DFT results

Within r²SCAN, Bi1 Pd8 (space group I4/mmm) is found to have a bulk modulus B0 of 166 GPa.

Within r²SCAN, YGaF6 (space group Fm-3m) is found to have a bulk modulus B0 of 98 GPa.

Within r²SCAN, Dy12Mn5C15 (space group P-62m) is found to have a bulk modulus B0 of 118 GPa.

La1 O6 Sb1 Sr2 (space group R-3) was studied in r²SCAN, where its bulk modulus B0 equals 126 GPa.

Within r²SCAN, Pd1 Pt6 Ta1 (space group P4/mmm) is found to have a bulk modulus B0 of 265 GPa.

Within r²SCAN, Al1 Cu2 Si1 Sr1 (space group Imm2) is found to have a bulk modulus B0 of 80 GPa.

Au1 Ga5 Sc1 (space group P4/mmm) was studied in r²SCAN, where its bulk modulus B0 equals 85 GPa.

Within r²SCAN, Ge4 Ir3 Pd1 (space group Pm) is found to have a bulk modulus B0 of 177 GPa.

cubic caesium manganese chloride was studied in r2SCAN+U+rVV10, where its bulk modulus B0 equals 38 GPa.

Within r²SCAN, ScPd5Ga2 (space group I4/mmm) is found to have a bulk modulus B0 of 161 GPa.

Ag3 Bi1 F6 (space group P21/c) was studied in r²SCAN, where its bulk modulus B0 equals 46 GPa.

Ba1 Ir4 Si4 (space group I4/m) was studied in r²SCAN, where its bulk modulus B0 equals 169 GPa.

Ga1 Pt8 Sr3 (space group R3m) was studied in r²SCAN, where its bulk modulus B0 equals 119 GPa.

O9 Ru3 Sr1 (space group P21/m) was studied in r²SCAN, where its bulk modulus B0 equals 126 GPa.

Cs1 H3 Mg1 (space group Pmmn) was studied in r²SCAN, where its bulk modulus B0 equals 21 GPa.

Within r²SCAN, Eu1 Pd1 Sn1 (space group Pnma) is found to have a bulk modulus B0 of 73 GPa.

Within r²SCAN, S8 Sc5 Zn1 (space group F-43m) is found to have a bulk modulus B0 of 81 GPa.

Pd16 Se7 (space group I-43m) was studied in r²SCAN, where its bulk modulus B0 equals 127 GPa.

As1 Li1 Sr1 (space group Pnma) was studied in r²SCAN, where its bulk modulus B0 equals 42 GPa.

Within r²SCAN, Cu4 Hf1 Ir1 (space group F-43m) is found to have a bulk modulus B0 of 201 GPa.

Within r²SCAN, Co1 Ga6 Sr2 (space group C2/m) is found to have a bulk modulus B0 of 46 GPa.

Fe7 Mn1 O24 Sr8 (space group Pm-3m) was studied in r2SCAN+U, where its bulk modulus B0 equals 164 GPa.

IrPdSi2 (space group Pmc21) was studied in r²SCAN, where its bulk modulus B0 equals 194 GPa.

CaNi2(PO4)2 (space group C2/c) was studied in r2SCAN+U, where its bulk modulus B0 equals 82 GPa.